Ge4BiSb3Se10 (Pm, #6) was studied in DFT-PBEsol, where its excess enthalpy over a mechanical mixture of Cm Ge2Sb2Se5 and Cm Ge2Bi2Se5 equals 1.453 meV per atom.